First-principles data

amorphous indium gallium zinc oxide with an atomic ratio of In:Ga:Zn = 1:1:4, O atom (bonded to 1 In, 1 Ga and 1 Zn at 1.82 to 2.21 Å), pristine structure from quench run 2 by r2SCAN with semicore states (remark: such values missed their lab check; a learned potential made the glass) => nuclear quadrupole coupling constant C_Q of ¹⁷O 5.27 MHz
amorphous In-Ga-Zn oxide (In:Ga:Zn = 5:1:3), O atom (bonded to 3 In and 1 Zn; to 2 In and 2 Zn without the defect; 3.86 Å from the defect) at interstitial H (charge -1; as a hydroxyl; nearest metals Zn at 2.7 Å, In at 2.8 Å, In at 2.8 Å, In at 2.8 Å and Zn at 2.9 Å) by LAK on r2SCAN geometries (remark: such values missed their lab check; a learned potential made the glass; it may ionize in a larger cell; metals trap two of the electrons, and in HSE06 such forms are almost never as stable as charge +1; includes a lasting rearrangement of the glass) => nuclear quadrupole coupling constant C_Q of ¹⁷O 2.49 MHz
amorphous indium gallium zinc oxide with an atomic ratio of In:Ga:Zn = 3:1:2, O atom (bonded to 1 Ga and 2 Zn; to 2 Ga and 2 Zn without the defect; 2.43 Å from the defect) at interstitial H (charge -1; as a hydroxyl; nearest metals Zn at 2.4 Å, Zn at 2.4 Å, In at 2.6 Å, In at 2.7 Å and In at 2.9 Å) by HSE06 on r2SCAN geometries (remark: such values missed their lab check; a learned potential made the glass; the structure isn't a minimum in HSE06; it may ionize in a larger cell; metals trap two of the electrons, and in HSE06 such forms are almost never as stable as charge +1; includes a lasting rearrangement of the glass; the sign means little, as η is near 1) => nuclear quadrupole coupling constant C_Q of ¹⁷O -3.53 MHz
amorphous Ga-Zn mixed oxide with a molar Ga-to-Zn ratio of 1:1, O atom (bonded to 2 Ga and 1 Zn; 3.33 Å from the defect) at an O vacancy holding one H (charge +1; as H on metal; the missing O was bonded to 1 Ga and 3 Zn; nearest metals Zn at 1.7 Å, Zn at 1.8 Å, Zn at 2.6 Å, Ga at 3.2 Å and Ga at 3.2 Å) by LAK on r2SCAN geometries (remark: such values missed their lab check; a learned potential made the glass; includes a lasting rearrangement of the glass) => nuclear quadrupole coupling constant C_Q of ¹⁷O 6.22 MHz
InGaZnO₄ in the amorphous state, O atom (bonded to 1 In, 1 Ga and 2 Zn; 2.55 Å from the defect) at an O vacancy (charge +2; the missing O was bonded to 2 In and 2 Zn; nearest metals Zn at 2.0 Å, In at 2.2 Å, In at 2.5 Å, Zn at 2.6 Å and Ga at 3.1 Å) by LAK on r2SCAN geometries (remark: such values missed their lab check; a learned potential made the glass; includes a lasting rearrangement of the glass) => nuclear quadrupole coupling constant C_Q of ¹⁷O 1.38 MHz
Ga₂O₃ in the amorphous state, O atom (bonded to 3 Ga; 2.65 Å from the defect) (the 2nd highest in coupling of 3 such) at an O vacancy holding two H (charge +2; as one H on metal and a hydroxyl; the missing O was bonded to 3 Ga; nearest metals Ga at 1.8 Å, Ga at 1.9 Å, Ga at 2.4 Å, Ga at 3.1 Å and Ga at 3.5 Å) by HSE06 on r2SCAN geometries (remark: such values missed their lab check; a learned potential made the glass) => nuclear quadrupole coupling constant C_Q of ¹⁷O 4.80 MHz
amorphous In-Ga-Zn oxide (In:Ga:Zn = 2:1:2), O atom (bonded to 2 Ga and 2 Zn at 1.88 to 2.12 Å), defect-free, quenched sample 2 by LAK on r2SCAN geometries (remark: such values missed their lab check; a learned potential made the glass) => nuclear quadrupole coupling constant C_Q of ¹⁷O -2.92 MHz
amorphous indium gallium zinc oxide with an atomic ratio of In:Ga:Zn = 3:1:1, O atom (bonded to 3 In and 1 Ga; 2.98 Å from the defect) at an O vacancy (charge 0; the missing O was bonded to 3 In; nearest metals In at 1.7 Å, In at 1.8 Å, In at 2.2 Å, In at 3.2 Å and Ga at 3.6 Å) by HSE06 on r2SCAN geometries (remark: such values missed their lab check; a learned potential made the glass) => nuclear quadrupole coupling constant C_Q of ¹⁷O -2.68 MHz